First-principles data

[RPBE] InN, (11-20)-cut slab, thickness of about 7 Å, with substitution of the outermost In by Sc: ionization energy = 3.7 eV